{"compound": "A15 Nb3Pt", "method": "DFT-r2SCAN", "remark": "without LO-TO splitting", "maximum zone-center phonon frequency (no LO-TO splitting) [cm^-1]": 258}
{"compound": "double perovskite Ba2ScTaO6", "space_group": "Fm-3m", "method": "PET-OMat-S (machine-learned potential)", "remark": "without LO-TO splitting", "maximum zone-center phonon frequency (no LO-TO splitting) [cm^-1]": 779}
{"compound": "Al2 Hf1 N2", "space_group": "R-3m", "method": "r²SCAN+D3(BJ)", "remark": "without LO-TO splitting", "maximum zone-center phonon frequency (no LO-TO splitting) [cm^-1]": 524}
{"compound": "O4 Si1 W1", "space_group": "I41md", "system": "using the RuWO4 cell parameters", "method": "DFT-PBEsol", "remark": "without LO-TO splitting", "maximum zone-center phonon frequency (no LO-TO splitting) [cm^-1]": 665}
{"compound": "N1 Sc2 Sn1", "space_group": "Immm", "method": "DFT-r2SCAN", "remark": "without LO-TO splitting", "maximum zone-center phonon frequency (no LO-TO splitting) [cm^-1]": 530}
{"compound": "Mo1 Se4 V1", "space_group": "P-6m2", "method": "r²SCAN+rVV10", "remark": "without LO-TO splitting", "maximum zone-center phonon frequency (no LO-TO splitting) [cm^-1]": 359}
{"compound": "CuIn3Sb2Te2", "space_group": "P-4m2", "system": "-3% uniaxial strain along [100]", "method": "DFT-PBEsol", "remark": "without LO-TO splitting", "maximum zone-center phonon frequency (no LO-TO splitting) [cm^-1]": 185}
{"compound": "FeCo2Pb", "space_group": "Fm-3m", "method": "DFT-HSE06", "remark": "without LO-TO splitting", "maximum zone-center phonon frequency (no LO-TO splitting) [cm^-1]": 189}
{"compound": "oxide argyrodite Li6PO5Br", "method": "DFT-PBEsol", "remark": "without LO-TO splitting", "maximum zone-center phonon frequency (no LO-TO splitting) [cm^-1]": 1010}
{"compound": "Al1 In2 Zr3", "space_group": "P4/mmm", "method": "DFT-PBEsol", "remark": "without LO-TO splitting", "maximum zone-center phonon frequency (no LO-TO splitting) [cm^-1]": 299}
{"compound": "Al1 As2 In3 P1 Sb1", "space_group": "Cm", "method": "DFT-r2SCAN", "remark": "without LO-TO splitting", "maximum zone-center phonon frequency (no LO-TO splitting) [cm^-1]": 362}
{"compound": "Re1 Te2", "space_group": "P63/mmc", "method": "r²SCAN+rVV10", "remark": "without LO-TO splitting", "maximum zone-center phonon frequency (no LO-TO splitting) [cm^-1]": 226}
{"compound": "F6 Li2 Ti1", "space_group": "P-31m", "method": "DFT-PBEsol", "remark": "without LO-TO splitting", "maximum zone-center phonon frequency (no LO-TO splitting) [cm^-1]": 593}
{"compound": "Mg2CdHgTe4", "space_group": "P3m1", "system": "+2% biaxial strain in the (0001) plane, other dimensions held", "method": "SevenNet-l3i5+D3(BJ) (machine-learned potential)", "remark": "without LO-TO splitting", "maximum zone-center phonon frequency (no LO-TO splitting) [cm^-1]": 227}
{"compound": "As1 Ga1 O4", "space_group": "Cmmm", "method": "DFT-PBEsol", "remark": "without LO-TO splitting", "maximum zone-center phonon frequency (no LO-TO splitting) [cm^-1]": 801}
{"compound": "O9 Sc4 Sr3", "space_group": "R3", "method": "DFT-r2SCAN", "remark": "without LO-TO splitting", "maximum zone-center phonon frequency (no LO-TO splitting) [cm^-1]": 732}